First-principles data

orthorhombic CdAg2GeS2Te2 [Fmm2] was studied in r²SCAN, where its atomic volume equals 27.4 A^3/atom.
V2WSi2 [P4/mbm] was studied in HISS, where its computed bandgap equals 0.00 eV.
AlGaSb2O8 [P2] (+0.5% biaxial strain in the (001) plane) was studied in GGA-PBEsol (remark: without LO-TO splitting), where its highest phonon wavenumber at q = 0 (without LO–TO splitting) equals 754 1/cm.
rhombohedral SnIn2CdO6 [R3] was studied in LDA (remark: doubtful: it includes the strain energy of another functional's geometry), where its E_f equals -1.85 eV per atom.